Computed values

## HfTiN₂O (No. 107)
SevenNet-0 (machine-learned potential) results
lowest zone-centre optic mode frequency (negative when imaginary): 122.5 cm^-1

## CaYAsS (No. 160)
PBEsol results
lowest zone-centre optic mode frequency (negative when imaginary): 141.0 cm^-1

## Cu₂MnSiSe₄ (No. 121)
r2SCAN results
lowest zone-centre optic mode frequency (negative when imaginary): 56.49 cm^-1

## KNaTeBr₄Cl₂ (No. 5)
HSE06 results
lowest zone-centre optic mode frequency (negative when imaginary): 20.85 cm^-1

## SO2 (P1), at 2 GPa
HSE06+D3 results
lowest zone-centre optic mode frequency (negative when imaginary): 63.98 cm^-1

## Y₂Ni₂Te (No. 187), +2% biaxial strain in the (0001) plane, other dimensions held
r2SCAN results
lowest zone-centre optic mode frequency (negative when imaginary): 75.80 cm^-1

## MoPt₃Al₂ (No. 123)
HSE12s results
lowest zone-centre optic mode frequency (negative when imaginary): 50.16 cm^-1

## Cu₂PtAl₃ (No. 65)
PET-OMat-S (machine-learned potential) results
lowest zone-centre optic mode frequency (negative when imaginary): 56.71 cm^-1